| Formula | Symmetry | Functional | Computed band gap [eV] |
|---|---|---|---|
| benitoite-type BaSnSi3O9 | - | DFT-HSE06 | 5.80 |
| thallium niobate | R-3, No. 148 | DFT-HSE06 | 3.10 |